DFT results

Formula & Symmetry & Case & Theory & Remark & Result \\
\hline
(101) surface of α-cristobalite SiO$_2$ with 4.9 Q³ silanols/nm² & - & band of the Si-O stretch of OH bonded to Si (mixed with the motion of the slab's own bonds; bend of OH bonded to Si; 2 modes per cell) at the reacting site after the step O-H* + SiH2I2 → O-SiH2I* + HI, 1.6 nm² cell & GGA-PBEsol & such values missed their lab check in r2SCAN+rVV10; the product may have lower forms & intensity-weighted mean harmonic frequency 930 cm-1 \\
β-Si$_3$N$_4$(0001) surface terminated with 6.0 NH$_2$ and 6.0 NH per nm² & - & band of the antisymmetric N-C stretch of CH3 bonded to N (mixed with the skeletal bend at Si bonded to C and three N; 2 modes per cell) at the reacting site after the step N-H* + SiMe2(NMe2)2 → N-SiMe(NMe2)2* + CH4, 1.5 nm² cell & GGA-PBEsol & such values missed their lab check in r2SCAN+rVV10; the product may have lower forms & intensity-weighted mean harmonic frequency 1194 cm-1 \\
dimerized 2×1 (100) surface of Si$_{0.5}$Ge$_{0.5}$ with one hydrogen atom chemisorbed on each dimer atom & - & gain peak (mostly the rock of CH3 bonded to N; the lower in wavenumber of 2 such) in the infrared difference spectrum (after less before, reacting groups only, field normal to the surface, 20 cm-1 line width) of the step Si-H* + Hf(NMe2)4 → Si-Hf(NMe2)3* + HNMe2, 1.2 nm² cell & r2SCAN+rVV10 & one random arrangement of the alloy; the product may have lower forms & harmonic frequency ω 1149 cm-1 \\
monoclinic HfO$_2$ & - & pair made of an interstitial N atom and an interstitial H atom, charge 0, C1 symmetry, local vibrational mode: the highest of 4, mainly a stretch of N-H & PBEsol at r2SCAN's lattice & - & harmonic frequency ω 3231 cm-1 \\
monoclinic Ga$_2$O$_3$ & - & pair made of a N atom occupying an O lattice site and a C atom occupying an O lattice site, charge +3, at a 3-fold site of O, C1 symmetry, local vibrational mode: the highest of 2, shared by the defect's C and N & HSE06 at r2SCAN's lattice & its lab check passed, but had no case like this; the structure may be metastable in r2SCAN & harmonic frequency ω 1541 cm-1 \\
otherwise H-covered Si(110) & - & band of the twist of SiH2 bonded to Ge and Si (mixed with the rock of SiH3 bonded to Si; one mode per cell) at the reacting site after the step Si2H6(g) → Si2H5* + H* (at two bonded surface atoms (bare Ge and bare Ge)), 1.3 nm² cell & rev-vdW-DF2 & the product may have lower forms & harmonic frequency ω 676 cm-1 \\
surface-hydroxylated α-Al$_2$O$_3$(0001) with bridge-bonded OH at an areal density of 15.3 nm⁻² & - & band of the bend of OH bonded to two Al (the 4th highest in wavenumber of 4 such; 3 modes per cell) at the reacting site after the step O-H* + Hf(MeCp)2Me(OMe) → O-Hf(MeCp)2(OMe)* + CH4, 1.4 nm² cell & r2SCAN+rVV10 & such values missed their lab check in r2SCAN+rVV10; the product may have lower forms; less sure, as it couples to atoms that were held & intensity-weighted mean harmonic frequency 629 cm-1 \\
hydroxylated wurtzite ZnO(0001) (5.6 bridging OH/nm²) & - & band of the bend of OH bonded to three Zn (the higher in wavenumber of 2 such; one mode per cell) at the reacting site after the step O-H* + MoO2Cl2 → O-MoO2Cl* + HCl, 1.1 nm² cell & r2SCAN+rVV10 & such values missed their lab check in r2SCAN+rVV10; the slab has an unscreened polarization field; the product may have lower forms & harmonic frequency ω 703 cm-1; harmonic vibrational frequency upon H-to-D isotopic substitution 533 cm-1 \\
4H-SiC & - & pair made of a Cl atom occupying a C lattice site and a C-on-Si antisite defect, 4H polytype, charge +3, Cs symmetry, local vibrational mode: the 3rd highest of 4, mostly of atoms other than the defect's C, in a phonon gap & r²SCAN & its lab check passed, but had no case like this & harmonic frequency ω 652 cm-1 \\
gaseous VOCl2⁺ & - & singlet, cation of: dichlorooxovanadium & ωB97X-D3(BJ) & - & mode 1 harmonic frequency (6 modes sorted low to high) 130 cm-1; mode 2 harmonic frequency (6 modes sorted low to high) 221 cm-1; mode 3 harmonic frequency (6 modes sorted low to high) 284 cm-1; mode 4 harmonic frequency (6 modes sorted low to high) 522 cm-1; mode 5 harmonic frequency (6 modes sorted low to high) 603 cm-1; mode 6 harmonic frequency (6 modes sorted low to high) 1226 cm-1 \\
hydrogen-terminated germanium (100)-(2×1) with one hydrogen atom at each end of every dimer & - & band of the bend of GeH bonded to three Ge (2 modes per cell) at the reacting site before the step Ge-H* + HfCl4 → Ge-Cl* + HfHCl3, 1.3 nm² cell & rev-vdW-DF2 & - & intensity-weighted mean harmonic frequency 516 cm-1 \\
wurtzite GaN & P63mc & Si on N's site, charge 0, Cs but nearly C3v symmetry, local vibrational mode: the 2nd highest of 3, in a phonon gap & PBEsol at r2SCAN's lattice & its lab check passed, but had no case like this & harmonic frequency ω 435 cm-1 \\